DFT results

## HF adsorbed on AlN(10-10), with one NH2 on each top Al and one H on each top N, coverage 1.08 per nm², reacted: split into F (unbound) and H (on N), 1 F-H bond opened
ωB97M-V//r2SCAN+rVV10 results
remark: not checked against measurements
energy of reactive adsorption from the gas phase, negative for exothermic adsorption: -0.94 eV

## elementary step PF<sub>2</sub>* + * → PF* + F* on Rh(211)
harmonic transition-state theory on rev-vdW-DF2 results
remark: this method missed its lab check on barriers
log10 of the forward rate constant in s⁻¹ at 200 °C: 8.8
log10 of the forward rate constant in s⁻¹ at 300 °C: 9.5
log10 of the forward rate constant in s⁻¹ at 400 °C: 10.0
log10 k<sub>b</sub> (s⁻¹ per site, unit coverages) at 300 °C: 2.3

## orthorhombic ordered Mg<sub>0.5</sub>Cd<sub>0.5</sub> (Pmma, #51), lattice constants ordered as b < a < c
r2SCAN + Boltzmann transport with electron-phonon scattering results
remark: this method missed its lab check on Hall coefficients for a constant mean free path
ordinary R<sub>H</sub> at 295 K (H ∥ a, low-field limit, negative if electron-like): 0.139 ×10⁻¹⁰ m³/C
ordinary Hall effect (OHE) coefficient in a weak b-axis magnetic field at 295 K (negative for electrons): 0.640 ×10⁻¹⁰ m³/C
low-field ordinary Hall coeff. (295 K, B ∥ c, n-type negative): 1.59 ×10⁻¹⁰ m³/C
295 K ordinary Hall coeff. (low field, avg. over directions, − for electrons, + for holes): 0.791 ×10⁻¹⁰ m³/C
μ<sub>Hall</sub> (295 K, e-ph scattering only, from direction-averaged quantities): 12 cm²/Vs

## hydroxylated α-cristobalite SiO<sub>2</sub>(101) (single silanols, 4.9 OH/nm²), band of the O-H stretch of weakly hydrogen-bonded OH bonded to Si (3 modes per cell) at the reacting site before the step O-H* + Si(nPr)(OMe)3 → O-Si(nPr)(OMe)2* + MeOH, supercell cross-section 1.6 nm²
rev-vdW-DF2 results
remark: such values missed their lab check in r2SCAN+rVV10
harmonic freq. (intensity-weighted avg.): 3538 cm^-1

## surface-bound CHNH<sub>2</sub> on silicon-terminated tetragonal MoSi<sub>2</sub>(112)
rev-vdW-DF2 results
remark: the surface itself rearranges
shortest C-Si distance (adsorbate C, surface Si): 1.96 angstrom
C–H bond distance in the adsorbate: 1.10 angstrom
C–N bond distance in the adsorbate: 1.42 angstrom
N–H bond distance in the adsorbate: 1.02 angstrom

## the aqueous equilibrium [CoCl3(H2O)3]⁻ ⇌ [CoCl3(OH)]²⁻ + 2 H2O + H⁺
ωB97M-V/SMD//B3LYP-D4 with 12 explicit outer waters results
remark: this method missed its lab check; the method's mean absolute error on like measurements is 1.6 log units
pKa value at 25 °C: 7.9
standard-state reaction Gibbs free energy (25 °C): 45.0 kJ/mol

## gas-phase reaction Cr(CO)4 → Cr(CO)3 + CO
a collision-limit estimate on ωB97M-V//PBE0-D3(BJ) results
remark: not checked against measurements; unsure, as CCSD(T) disagrees; a ground state's spin is unsure
log10 of an upper bound on the high-pressure rate constant in s⁻¹ at 200 °C: 6.2
log10 of an upper bound on the high-pressure rate constant in s⁻¹ at 300 °C: 8.6
log10 of an upper bound on the high-pressure rate constant in s⁻¹ at 400 °C: 10.2

## H-covered Si(001)-2×1 with unrebonded SB steps, reaction H* + H* → H2(g) (recombinative desorption) at two neighbouring atoms of a step's edge (Si-H and Ge-H), 4.73 nm² cell
transition-state theory on rev-vdW-DF2//r2SCAN+rVV10 results
remark: r2SCAN+rVV10 missed its lab check on barriers; a spin crossing wasn't calculated; a state with two lone dangling bonds may have a lower, spin-polarized form
common logarithm of the reaction rate constant over the barrier (s⁻¹) at T = 400 °C: 0.1
common logarithm of the reaction rate constant over the barrier (s⁻¹) at T = 600 °C: 3.4
common logarithm of the reaction rate constant over the barrier (s⁻¹) at T = 800 °C: 5.4
common logarithm of the reaction rate constant over the barrier (s⁻¹) at T = 1000 °C: 6.9

## a-SiO<sub>2</sub> (1 OH per 6 Si, Si<sub>36</sub>O<sub>75</sub>H<sub>6</sub> supercell), reaction Si-OH + NH3 → Si-NH2 + H2O of one molecule with one Si-OH bond, at one 1.61 Å bond selected for a low transition-state energy, attacked Si coordinated by 4 O, leaving O by 1 H and 1 Si, Si–O–H angle 131°
rev-vdW-DF2 on r2SCAN+rVV10 geometries results
remark: not checked against measurements; the glass is a bond-switching model
pre-reactive complex energy relative to the separated reactants (free molecule and empty glass): -0.25 eV

## 4H-SiC (P6<sub>3</sub>mc, #186), Co<sub>i</sub> defect, 4H polytype, charge +1, spin 1, about C3v symmetry, nucleus: Co with 6 C at 2.12 to 2.29 Å and 6 Si at 2.12 to 2.53 Å, part of the defect and with the most spin
PBEsol on HSE06 geometries results
spin density integrated over the atom's Voronoi cell: 1.433 electrons

## cleavage of the Si–N bond of SiF<sub>2</sub>-NH in cyclic SiF<sub>2</sub>NH(SiH<sub>2</sub>NH)<sub>2</sub>, a cluster model for silicon nitride, by aqueous HF<sub>2</sub>⁻, microsolvated by 3 extra waters, 1 mol/L etchant, associative route
B3LYP-D4/C-PCM results
remark: this method missed its lab check; ωB97M-V's Si-N barriers are far below those from measured etch rates
free-energy increase ΔG at 25 °C between the two states identified by ωB97M-V as setting the barrier: 76.9 kJ/mol

## reaction cyclo[CH(SiI<sub>3</sub>)CHCHCHCH]* → cyclo[CH(SiI<sub>2</sub>)CHCHCHCH]* + I* on Si-terminated NbSi<sub>2</sub>(10-12)
harmonic transition-state theory on RPBE//rev-vdW-DF2 results
remark: a bond is so stretched that an adsorbate may be little more than its pieces; the surface itself rearranges; the barrier may be too low, as DFT didn't follow the whole path
log10 k<sub>b</sub> (s⁻¹ per site, unit coverages) at 300 °C: -3.6

## the gas-phase dissociative ionization e⁻ + AcOnBu → CH3CH2CH2CHOC(O)CH3 + H⁺ + 2 e⁻, parent molecule: butyl acetate
r2SCAN-D4//ωB97X-D3(BJ) results
0 K thermochemical threshold energy: 17.49 eV

## amorphous indium gallium zinc oxide with an atomic ratio of In:Ga:Zn = 1:3:2, O atom (of a hydroxyl; neighbours Ga at 1.89 Å (which has 4 O), Zn at 2.10 Å (4 O); H at 0.970 Å; 0.97 Å from the defect) at interstitial H (charge +1; as a hydroxyl; nearest metals Ga at 2.3 Å, Zn at 2.4 Å, Ga at 3.3 Å, Zn at 3.3 Å and Zn at 3.4 Å), smeared by 1 eV, energy axis anchored to the peak position measured for ZnO
r2SCAN with half a core hole results
remark: not checked against measurements; a learned potential made the glass
O K-edge XANES peak height (absolute cross section, peak 1 of 2): 1.63 Mb
X-ray absorption cross-section σ at the 2nd of 2 O K-edge peaks: 0.65 Mb

## SiF<sub>4</sub>* → SiF<sub>3</sub>* + F* on Mo(110) already carrying 14.3 × 10¹⁴ Si adatoms/cm², cell cross-section 1.12 nm^2
harmonic transition-state theory on RPBE//rev-vdW-DF2 results
log10 of the forward rate constant in s⁻¹ at 200 °C: -1.7
log10 of the forward rate constant in s⁻¹ at 300 °C: 0.6
log10 of the forward rate constant in s⁻¹ at 400 °C: 2.2
log10 k<sub>b</sub> (s⁻¹ per site, unit coverages) at 300 °C: 2.4
log10 of the probability of reaction per surface impingement from the gas at 300 °C: -15.3

## B19 MoIr (Pmma, #51)
RPBE + Boltzmann transport results
remark: the same calculation in r2SCAN missed its lab check; the phonons aren't converged
λ<sub>a</sub> at 295 K, electron mean free path from (ρλ)_a/ρ<sub>ph</sub>,a: 5.67 nm
λ<sub>b</sub> at 295 K, electron mean free path from (ρλ)_b/ρ<sub>ph</sub>,b: 5.39 nm
electron mean free path λ along c at 295 K, from the ρλ product and the phonon-limited resistivity: 7.16 nm
a-axis electron mean free path at 295 K (current-weighted average): 7.01 nm
current-weighted average electronic mean free path in the b direction at 295 K: 6.50 nm
current-weighted electron MFP along c at 295 K: 7.77 nm

## the gas-phase reaction BMe2Br → BMe2 + Br
a collision-limit estimate on PBE0-D3(BJ) results
remark: not checked against measurements
log10 of an upper bound on the high-pressure rate constant in s⁻¹ at 200 °C: -31.2
log10 of an upper bound on the high-pressure rate constant in s⁻¹ at 300 °C: -22.8
log10 of an upper bound on the high-pressure rate constant in s⁻¹ at 400 °C: -16.9

## diamond cubic Si (Fd-3m), Cu on Si's site, charge -1, no free-carrier scattering, 1e20 defects/cm³
HSE06 (partly with r2SCAN force constants) + T-matrix and Boltzmann transport results
remark: the same calculation in r2SCAN missed its lab check on dopants that give free carriers; rough, as its electronic state depends on the k-points; the force constants are rough
lattice thermal conductivity at 300 K with defect scattering from the mass difference only: 120 W/m·K
lattice thermal conductivity at 300 K with defect scattering from force-constant changes only: 58.2 W/m·K

## gas-phase reaction e + RuBr<sub>2</sub> → RuBr + Br⁺ + 2e
CCSD(T)//ωB97X-D3(BJ) results
remark: not checked against measurements; includes a large, rough spin-orbit shift
0 K thermochemical threshold energy: 15.08 eV

## conversion of cyclo[CCH<sub>2</sub>CCHCHCHCHCH]* to cyclo[CCCH<sub>2</sub>CCHCHCHCH]* + H* over PtSi(011) (Si-terminated, axes chosen so that b < a < c)
RPBE//rev-vdW-DF2 results
transition-state energy relative to the adsorbed reactant: 1.50 eV

## bare TiN(100) versus amorphous Al2O3 with 7.2 OH per nm², initial uptake of dicarbonyl(methylcyclopentadienyl)(nitrosyl)molybdenum after the inhibitor bis(dimethylamino)dimethylsilane (100 Pa; a layer with a one-molecule gap in each cell wherever it stays), precursor at 10 Pa
transition-state theory on r2SCAN+rVV10 (no better than guessing on published processes) results
remark: this method missed its lab check on sticking probabilities; first steps on ideal surfaces, not a film's selectivity; one patch of a glass that a learned potential made; the slab has a lower form; this approach missed its lab check on selectivity; uptake on TiN(100) may be too high
base-10 logarithm of the TiN(100)-to-Al<sub>2</sub>O<sub>3</sub> uptake rate ratio at 150 °C: 10.3

## individual S atom on a suspended single-layer h-BN membrane with an isolated nitrogen monovacancy, the relaxed defect's two sides differ, and one is called the upper
RPBE-D3(0) on r2SCAN+rVV10 geometries results
remark: r2SCAN+rVV10 missed the one such barrier measured; only between two bound sites, not for getting free; leaving the opening costs more; partly strain, at r2SCAN+rVV10's lattice constant
barrier to pass through the sheet from where it lands (from above): 2.12 eV
barrier to pass through the sheet from where it lands (from below): 2.12 eV

## amorphous indium gallium zinc oxide with an atomic ratio of In:Ga:Zn = 1:2:1, Ga atom (bonded to 4 O; 2.28 Å from the defect) at interstitial H (charge -1; as a hydroxyl; nearest metals Ga at 2.3 Å, In at 2.5 Å, Ga at 2.6 Å, In at 2.8 Å and Ga at 2.9 Å)
HSE06 on r2SCAN geometries results
remark: such values missed their lab check; a learned potential made the glass; it may ionize in a larger cell; metals trap two of the electrons, and in HSE06 such forms are almost never as stable as charge +1; includes a lasting rearrangement of the glass
gallium-71 quadrupolar coupling C_Q: -22.8 MHz

## amorphous InGaZnO4, In atom (neighbours O at 2.03, 2.09, 2.11, 2.22 and 2.26 Å; nearest metal Zn at 3.07 Å; 2.07 Å from the defect) at an O vacancy (charge +2; the missing O was bonded to 3 In; nearest metals In at 2.1 Å, In at 2.2 Å, In at 2.2 Å, Zn at 3.0 Å and In at 3.2 Å)
LAK on r2SCAN geometries results
remark: such values missed their lab check, which had only other elements; a learned potential made the glass
¹¹⁵In quadrupole coupling C_Q (eQV_zz/h): -211 MHz
quadrupole asymmetry parameter η: 0.56

## tetragonal (P42/nmc) HfO2 with Sc on 12.5% of the cation sites and compensating vacancies on 3.12% of the O sites, clamped to the polar phase's (001) plane at -2% biaxial strain, in its own lowest orientation, one quasi-random Hf28Sc4O62 cell
r2SCAN+rVV10 results
remark: not checked against measurements; the tetragonal cell is distorted, and is tetragonal only on average
shortest pseudocubic lattice parameter: 4.929 angstrom
middle pseudocubic lattice parameter: 5.100 angstrom
largest pseudocubic lattice parameter: 5.153 angstrom

## gaseous NbMe3, name: trimethylniobium
B2GP-PLYP-D3(BJ)//ωB97X-D3(BJ) results
remark: the singlet is spin-contaminated, so the true gap may differ much
singlet energy relative to the triplet (without ZPE): 0.18 eV

## interstitial H in amorphous In-Ga-Zn oxide (In:Ga:Zn = 1:4:1), mean over sites
HSE06 results
remark: a learned potential made the glass; not checked against measurements
minimum single-hop proton migration barrier to another O, q = +1: 0.69 eV

## polar orthorhombic (Pca21) Hf0.5Zr0.5O2 with N on 6.25% of the anion sites and compensating vacancies on 3.12% of the O sites, stress-free, one quasi-random Hf16Zr16O58N4 cell, single domain, axis 1 the long one and 3 along the polarization as counted from fluorite
PBEsol results
remark: not checked against measurements
e<sub>31</sub>: -0.21 C m⁻²
e<sub>32</sub>: -0.98 C m⁻²
e<sub>15</sub>: -0.03 C m⁻²
e<sub>24</sub>: 1.00 C m⁻²

## Si<sub>36</sub>N<sub>22</sub>C<sub>28</sub>H<sub>54</sub> model of a-SiCN:H at 39 at% H, reaction Si-N + HBr → Si-Br + H-N of one molecule with one Si-N bond, at one 1.76 Å bond between the attacked Si (bonded to 1 H, 1 N, 2 C) and the leaving N (bonded to 3 Si, at 112° and 128° to the bond), selected for its low transition state
rev-vdW-DF2 on r2SCAN+rVV10 geometries results
remark: not checked against measurements; the glass is a bond-switching model; the molecule is no longer intact at the start
pre-reactive complex energy relative to the separated reactants (free molecule and empty glass): -0.56 eV

## zinc-blende InP (F-43m), Ir on In's site, net spin 1 μB at charge +1 and 2 μB at charge 0
HSE06 results
remark: the spin is unsure; from an extrapolated curve; such barriers missed their lab check, and real ones can be far lower
classical electron capture barrier at charge +1 from the configuration coordinate diagram: 0.31 eV
ΔE<sub>b</sub> for hole capture, q = 0 (classical, from potential energy curves along the configuration coordinate): 0.39 eV

## amorphous Ga-Zn oxide (Ga:Zn = 1:2), Ga atom (neighbours O at 1.89, 1.93 and 2.00 Å; nearest metal Zn at 3.09 Å; 2.67 Å from the defect) with the most spin in its sphere at an O vacancy holding one H (charge 0; as H on metal; the missing O was bonded to 1 Ga and 3 Zn; nearest metals Zn at 1.7 Å, Zn at 1.9 Å, Zn at 2.3 Å, Ga at 2.7 Å and Zn at 3.3 Å)
LAK on r2SCAN geometries results
remark: not checked against measurements; a learned potential made the glass; the isotropic part lacks core polarization; this form is never the stable one in HSE06
isotropic hyperfine parameter for ⁶⁹Ga: 2357 MHz
principal value of A(⁶⁹Ga) with the smallest magnitude: 2311 MHz
principal value of A(⁶⁹Ga) with the second-largest magnitude: 2313 MHz
⁶⁹Ga hyperfine principal value (largest in magnitude): 2445 MHz

## bare CoSi2(111), ending in a Si-Co-Si trilayer, surface Si atom (bonded to 3 Co and 2 Si, and to Al of the adsorbate; level with the adsorbate-free surface's top heavy atom; one of 2 alike) beside reacted AlMe2Cl (split into CH3AlCl (on Co and Si) and CH3 (on Si)), coverage 0.91 per nm²
PBEsol ΔSCF on r2SCAN+rVV10 geometries results
remark: its lab check passed, but had no case like this; other products may be lower
BE(Si 2p3/2) relative to the Fermi edge with single-line experimental calibration: 98.93 eV
silicon 2p3/2 core-electron binding energy shift (ΔCEBE) from the same level in the substrate: -0.65 eV